{"compound": "AlBi2Pd3Cl2", "space_group": "I-4m2", "method": "PBE+D3(BJ)", "density [g/cm³]": 7.958, "mean distance to the nearest neighbour [Å]": 2.699, "lattice constant a [Å]": 3.620, "lattice constant c [Å]": 26.60, "mean distance from the Cl site to its 2 nearest neighbours [Å]": 2.774}
{"compound": "Ge3As4", "space_group": "P-43m", "method": "revTPSS", "volume [Å³ per atom]": 23.2}
{"compound": "ordered Hf0.5Zr0.5Se2", "space_group": "P21/m", "method": "MACE-MPA-0 (machine-learned potential)", "volume [Å³ per atom]": 23.6}
{"compound": "Ba2LaNbO6", "space_group": "C2/m", "system": "-2.4% biaxial strain in the (010) plane", "method": "r2SCAN", "hole mass (harmonic mean over directions) [m_e]": 1.482, "energy relative to the unstrained cell [meV/atom]": 14.47, "mean in-plane stress, positive in tension [GPa]": -6.185}
{"compound": "TiMg2GeO6", "space_group": "R3", "system": "uniaxial strain ∥ [0001]: -0.5%", "method": "MACE-MPA-0+D3(BJ) (machine-learned potential)", "volume [Å³ per atom]": 10.1}
{"compound": "AlWTi", "space_group": "P-6m2", "system": "at 5 gigapascals", "method": "PBE", "density of states at the Fermi level [states/eV per atom]": 0.442, "mean Fermi velocity [10⁵ m/s]": 5.089}
{"compound": "ordered W0.5Mo0.5", "space_group": "Cmmm", "system": "(100) plane strained biaxially by +1.6%", "method": "LDA", "remark": "doubtful", "energy relative to the unstrained cell [meV/atom]": 13.02}
{"compound": "Al6PAs5", "space_group": "P3m1", "method": "PET-OMat-S (machine-learned potential)", "shear modulus (Hill average) [GPa]": 40.89, "Young's modulus (Hill average) [GPa]": 102.6, "elastic constant C11 [GPa]": 131.3, "elastic constant C12 [GPa]": 43.00, "elastic constant C13 [GPa]": 34.23, "elastic constant C33 [GPa]": 140.7}
{"compound": "NbSrO3", "space_group": "Cmcm", "method": "PBEsol", "density [g/cm³]": 6.046, "mean distance to the nearest neighbour [Å]": 2.145, "lattice constant a [Å]": 3.087, "lattice constant b [Å]": 10.66, "lattice constant c [Å]": 7.632, "shortest distance from Nb to another atom [Å]": 1.993}
{"compound": "Ta2ZrCN2", "space_group": "Cm", "method": "SCAN", "density of states within about 0.4 eV of the Fermi level [states/eV per atom]": 0.385}
{"compound": "wurtzite CdS", "method": "PBE", "remark": "doubtful", "mean electronic relative permittivity": 6.124, "long-wavelength refractive index (mean over directions)": 2.475, "experiment": "electronic permittivity 5.2, refractive index 2.506 (greenockite, at 589 nm, anisotropic crystal)"}
{"compound": "SnSi7C4Ge4", "space_group": "P3m1", "method": "PBE", "remark": "doubtful: it includes the strain energy of another functional's geometry", "formation energy [eV per atom]": 0.39}